C24H28N2O4 (C2/c), at 3 GPa / vdW-DF-cx / harmonic mean of the directional hole effective masses 2.054 m_0
Mg2Zn2Se3Te (P3m1) / PBEsol / harmonic mean of the directional hole effective masses 0.411 m_0
Pb3Sn2CdS6 (C2/m) / r2SCAN / harmonic mean of the directional hole effective masses 0.140 m_0 / G_VRH 19.76 GPa / VRH-averaged elastic modulus E 51.02 GPa / Poisson's ratio (Hill) 0.291 / vL (polycrystal) 3.232 km/s
zincblende CdS / r2SCAN / harmonic mean of the directional hole effective masses 0.351 m_0 [lab value: CdS (wurtzite, P63mc): hole mass = 0.8 m_e]
C₁₀H₁₀O₄S₂ (No. 2), 6 GPa / SCAN / harmonic mean of the directional hole effective masses 1.093 m_0
C14H18Au2Cl4N2 (C2/m) / rVV10 / harmonic mean of the directional hole effective masses 1.259 m_0
Se₅Ta₂ (No. 59), under biaxial strain of -3% in the (001) plane / r²SCAN+D3(BJ) / harmonic mean of the directional hole effective masses 0.572 m_0 / strain-induced change in total energy 12.48 meV atom⁻¹ / average in-plane stress (tensile positive) -2.100 GPa
Sc2OIBr (C2/m) / HLE16 (remark: doubtful: the gap is so narrow that the bands may be inverted) / harmonic mean of the directional hole effective masses 3.816 m_0
BGa₄P₅ (No. 160), 6 GPa / r²SCAN+D3(BJ) / harmonic mean of the directional hole effective masses 0.244 m_0
FNb₂O₇Sb (No. 65) / r2SCAN / harmonic mean of the directional hole effective masses 2.205 m_0
CH3Cl3Sn (Pnma) / r²SCAN+D3(BJ) (remark: doubtful) / harmonic mean of the directional hole effective masses 1.426 m_0
Pb₆S₈Si (No. 216) / r2SCAN / harmonic mean of the directional hole effective masses 1.139 m_0